compound & space group & theory & energy of mixing from ZrRuFeSi and HfRuFeSi in the F-43m structure [meV/atom] \\
\hline
HfZr2Ru3Fe3Si3 & Imm2 & TM & 0.007 \\